Computed values

Calculations on N-covered Si(100) at 10.2 N atoms/nm², starting from the clean p(2×2) buckled-dimer surface (1.18 nm² cell) with r²SCAN+rVV10 (remark: a rebuilt layer, which a real surface needn't reach) yield a mean Bader charge before the modification (lifted surface Si bonded to 2 N of the added atoms) of 0.32 e, a mean Bader charge after the modification (lifted surface Si bonded to 2 N of the added atoms) of 1.21 e, a mean length of the intact back bonds to Si before the modification (lifted surface Si bonded to 2 N of the added atoms) of 2.338 Å and a mean length of the intact back bonds to Si after the modification (lifted surface Si bonded to 2 N of the added atoms) of 2.478 Å. With r²SCAN+rVV10, we obtain for GaN(10-10), with one OH on each top Ga and one H on each top N, after adsorbing 2.0 HF per nm² (0.99 nm² cell) (remark: a rebuilt layer, which a real surface needn't reach) a mean Bader charge before the modification (surface Ga bonded to 1 F of the added atoms) of 1.75 e, a mean Bader charge after the modification (surface Ga bonded to 1 F of the added atoms) of 1.88 e, a mean length of the intact back bonds to N before the modification (surface Ga bonded to 1 F of the added atoms) of 1.945 Å and a mean length of the intact back bonds to N after the modification (surface Ga bonded to 1 F of the added atoms) of 2.016 Å. Calculations on tungsten (100) surface, bare before adsorption, with 20.0 × 10¹⁴ F atoms/cm² adsorbed (0.80 nm² cell) with r²SCAN+rVV10 (remark: a rebuilt layer, which a real surface needn't reach; r2SCAN+rVV10's magnetism here may be an artefact) yield a mean Bader charge before the modification (lifted surface W bonded to 7 F of the added atoms) of -0.11 e and a mean Bader charge after the modification (lifted surface W bonded to 7 F of the added atoms) of 3.42 e. Calculations on rearranged bare-surface C54-TiSi<sub>2</sub>(001) with 23.0 F atoms per nm² adsorbed (1.57 nm² cell) with r²SCAN+rVV10 (remark: a rebuilt layer, which a real surface needn't reach; r2SCAN+rVV10's magnetism here may be an artefact) yield a mean Bader charge before the modification (lifted surface Si bonded to 3 F of the added atoms) of -0.56 e, a mean length of the intact back bonds to Si before the modification (lifted surface Si bonded to 3 F of the added atoms) of 2.591 Å and a mean length of the intact back bonds to Si after the modification (lifted surface Si bonded to 3 F of the added atoms) of 2.306 Å.